According to HSE06-D3(BJ)//r2SCAN+rVV10, the reaction C2H3O2* + NH3 → AcOH + NH2* at a full inhibitor layer of acetic acid (bound by AcOH + OH* → C2H3O2* + H2O; 0.7 per nm²) on SiOCH model surface of methylated a-SiO$_{2}$ (2.8 Si-CH$_{3}$/nm², 1.4 OH/nm²) (1.45 nm² cell) (remark: r2SCAN+rVV10 missed its lab check on layers' densities and losses; a higher saddle may lie on the way; one patch of a glass that a learned potential made; the slab may have a lower form) has an activation barrier (from the adsorbed state) of 0.68 eV and a transition-state energy (relative to the separated reactants) of 0.33 eV.